First-principles data

rhombohedral Ti$_{2}$W$_{3}$ in R$\bar{3}$m, no. 166 | r2SCAN | magnetic moment: 0.10 μ_B/atom
rhombohedral Fe$_{3}$Co$_{4}$ in R$\bar{3}$m, no. 166 | r2SCAN | magnetic moment: 2.28 μ_B/atom